Computed values

Au2RhSc4Zn (R-3m) by r2SCAN => V_zz(Rh) 1.55 ×10²¹ V/m², EFG asymmetry parameter η at the Rh site 0.00, V_zz(Zn) -1.51 ×10²¹ V/m², EFG asymmetry parameter η at the Zn site 0.00, magnitude of e²qQ/h at the Zn site 4.45 MHz, highest nuclear quadrupole resonance frequency of zinc 1.33 MHz
Nb3Mo2 (I4/mmm) by r2SCAN => imaginary dielectric function ε_2 (interband only) at 3 eV 20, imaginary dielectric function ε_2 (interband only) at 5 eV 21
Au6Ba2BiPt (C2/m) by r2SCAN => optical reflectivity R at 450 nm 50 %, optical reflectivity R at 550 nm 56 %, optical reflectivity R at 633 nm 58 %, optical reflectivity R at 650 nm 58 %
C4H10N8O6Sr (P-1) by r²SCAN+rVV10 => density of states effective mass for electrons 11 mₑ, N_C (300 K) 8.8e+20 cm⁻³, energy of the next conduction band above the lowest one 0.08 eV, m_h 16 mₑ, effective hole mass for density of states calculations 9.9 mₑ, effective density of states in the valence band at 300 K 7.8e+20 cm⁻³
CuInZr (P-62m) by r2SCAN => 5p orbital population per In atom (occupied states) 2.6, In 5p-band center vs. E_F (occupied states) -3.06 eV
CuSSrTe2Y (Cmcm) by r²SCAN+rVV10 => ⟨V_Bader⟩(Sr) 19.6 Å^3, ⟨V_Bader⟩(Y) 15.2 Å^3, ⟨V_Bader⟩(Cu) 15.0 Å^3, ⟨V_Bader⟩(Te) 39.8 Å^3, ⟨V_Bader⟩(S) 27.2 Å^3
RhSb (Pnma) by r2SCAN => worst-axis ρ_0λ 22.7 ×10⁻¹⁶ Ω m²
CuLa2Zn (P4/mmm) by r2SCAN => mean atomic volume 25.4 Å^3/atom